First-principles data

a-SiO2 surface at a coverage of 4.1 OH/nm², band of the O-H stretch of hydrogen-bonded OH bonded to Si (the higher in wavenumber of 2 such; one mode per cell) at the reacting site before the step O-H* + O-MoCl4* → (O)2MoCl3* + HCl (earlier: MoCl5 binds at O-H and loses Cl as HCl), cell area 1.5 nm²
functional: GGA-PBEsol
remark: one small patch, and a learned potential made the glass
average length of the stretching bonds: 0.983 Å